With band alignment (HSE06, as a correction to r2SCAN), we obtain for the (110) surface plane of Sr2LuTaO6 [C2/m] (against: SiC) an electron barrier height Φe from cubic SiC calculated with HSE06 of 3.87 eV, a HSE06 valence band offset (hole barrier) from cubic SiC of -0.69 eV and a lower of the electron and hole barrier heights from cubic SiC calculated with HSE06 of -0.69 eV.